First-principles data

With r2SCAN+D3(BJ)-ATM+SOC, we obtain for Ga substituting for Sb in Hf2Ti2BiSb (I4mm) (1 in 5) a N(E) within ~0.4 eV of EF of 0.657 states/eV per atom. Calculations on Ag substituting for Nb in NbAu2 (P6/mmm) (1 in 9) with optB88-vdW yield a N(E) within ~0.4 eV of EF of 0.421 states/eV per atom. Calculations on Sc4CN (C2/m, No. 12) with SG4 yield a N(E) within ~0.4 eV of EF of 0.708 states/eV per atom. With HSE06, we obtain for a europium substitutional on calcium (Eu_{Ca}) (next to 5 Ca, 8 Mg and 1 Sc) in Ca3Mg4Sc (P4/mmm, No. 123) (1 out of 12) a N(E) within ~0.4 eV of EF of 0.669 states/eV per atom, a spin polarisation near the Fermi level of 1.06 %, a total spin magnetic moment of the cell of 6.925 μ_B and a highest spin moment of any atom of 7.122 μ_B.